DFT results

formula, system, theory, remark, result
"H3PO4 attack on Ga(OH)2(H2O)–OZn(OH)(H2O)2 with rupture of the Ga–O bond in aqueous solution (molecular model of indium, gallium, zinc or tin oxides such as IGZO or ITO)", "explicit solvation by 3 further H2O, 1 mol dm⁻³ etchant, mechanism in which the metal first coordinates the new ligand", r²SCAN-D4/SMD//B3LYP-D4, "this method missed its lab check; the metal has fewer neighbors than in many solids, so may react far more easily than its film; the metal may hold too few waters; ωB97M-V's barriers on metals are below measured ones; forms with a further bridge, which can be much lower, were left out", Gibbs free energy of activation ΔG‡ at 25 °C for the greatest climb from the reactants or any previously reached minimum 41.9 kJ mol⁻¹; log10 of the pseudo-first-order Eyring rate constant per bond in s⁻¹ at 25 °C and 1 mol/L etchant 5.5
"GaCl2(H2O)–AsH2 + H3O⁺(aq) (Ga–As acid hydrolysis, GaAs cluster model)", "3 more waters included explicitly, 1 mol dm⁻³ etchant, proceeds by hydrolysis", r²SCAN-D4/SMD//B3LYP-D4, "this method missed its lab check; the metal has fewer neighbors than in many solids, so may react far more easily than its film; the metal may hold too few waters; ωB97M-V's barriers on metals are below measured ones", Gibbs free energy of activation ΔG‡ at 25 °C for the greatest climb from the reactants or any previously reached minimum 49.8 kJ mol⁻¹; log10 of the pseudo-first-order Eyring rate constant per bond in s⁻¹ at 25 °C and 1 mol/L etchant 4.1
the aqueous cleavage of the Si-O bond of Si(CH3)(OH)2-OSiH3 (a cluster model of a low-k organosilicate) by HF with acetic acid, "3 further explicit waters, etchant at 1 mol/L, its parts already together, an alternative to the lowest path found, associative path", ωB97M-V/C-PCM//B3LYP-D4, this method missed its lab check, Gibbs free energy of activation ΔG‡ at 25 °C for the greatest climb from the reactants or any previously reached minimum 67.1 kJ mol⁻¹
"the aqueous cleavage of the Zn-O bond of Zn(OH)(H2O)2-OSn(OH)3 (a cluster model of an oxide of In, Ga, Zn or Sn, such as IGZO or ITO) by water", "3 further explicit waters, in pure water, hydrolysis", LC-ωPBE-D3(BJ)/SMD//B3LYP-D4, "this method missed its lab check; the metal has fewer neighbors than in many solids, so may react far more easily than its film; the metal may hold too few waters; ωB97M-V's barriers on metals are below measured ones; forms with a further bridge, which can be much lower, were left out", Gibbs free energy of activation ΔG‡ at 25 °C for the greatest climb from the reactants or any previously reached minimum 28.6 kJ mol⁻¹; log10 of the reaction rate per bond in 1/s from the Eyring equation for pure water at 25 °C 7.8
neutral Si–N hydrolysis of Si(NH2)F2-N(SiH3)2 (Si3N4 cluster model) in water, "3 additional explicit water molecules, pure water, associative mechanism", LC-ωPBE-D3(BJ)/SMD//B3LYP-D4, "this method missed its lab check; probably overstates the barrier, as another protonated group would leave first; ωB97M-V's Si-N barriers are far below those from measured etch rates", Gibbs free energy of activation ΔG‡ at 25 °C for the greatest climb from the reactants or any previously reached minimum 45.8 kJ mol⁻¹; log10 of the reaction rate per bond in 1/s from the Eyring equation for pure water at 25 °C 4.8
hydrolytic cleavage of the Si–O bond in aqueous Si(OH)F2-OH, "competing associative path, not the lowest found, 3 extra explicit waters, pure water", r²SCAN-D4/SMD//B3LYP-D4, this method missed its lab check; the vibrations don't confirm a saddle, Gibbs free energy of activation ΔG‡ at 25 °C for the greatest climb from the reactants or any previously reached minimum 60.5 kJ mol⁻¹
"GeH2(SiH3)-SiH3 + H2O2 reaction in water (Ge–Si bond oxidation, cluster model of SiGe)", "stepwise oxidation mechanism, 3 additional explicit waters, etchant concentration 1 mol/L", ωB97M-V/C-PCM//B3LYP-D4, this method missed its lab check; ωB97M-V's barriers for Ge and SiGe are far above those from measured etch rates, Gibbs free energy of activation ΔG‡ at 25 °C for the greatest climb from the reactants or any previously reached minimum 138.9 kJ mol⁻¹; log10 of the pseudo-first-order Eyring rate constant per bond in s⁻¹ at 25 °C and 1 mol/L etchant -11.5
"aqueous cleavage of the Sn-O bond of Sn(OH)3-OIn(OH)2(H2O) (a cluster model of an oxide of In, Ga, Zn or Sn, such as IGZO or ITO) by F⁻", "explicit solvation by 3 further H2O, 1 mol dm⁻³ etchant, mechanism in which the metal first coordinates the new ligand", PBE0-D3(BJ)/SMD//B3LYP-D4, "this method missed its lab check; the metal has fewer neighbors than in many solids, so may react far more easily than its film; the metal may hold too few waters; ωB97M-V's barriers on metals are below measured ones; forms with a further bridge, which can be much lower, were left out", Gibbs free energy of activation ΔG‡ at 25 °C for the greatest climb from the reactants or any previously reached minimum 37.4 kJ mol⁻¹; log10 of the pseudo-first-order Eyring rate constant per bond in s⁻¹ at 25 °C and 1 mol/L etchant 6.2